DFT results

| formula | space group | method | Hill-averaged shear modulus GH [GPa] | VRH Young's modulus [GPa] | mixing energy relative to Ta2O5 and Nb2O5 in the Pbam structure [meV per atom] |
|---|---|---|---|---|---|
| monoclinic TaNb3O10 | No. 6 | MACE-MPA-0 (machine-learned potential) | 20.41 | 51.67 | 0.290 |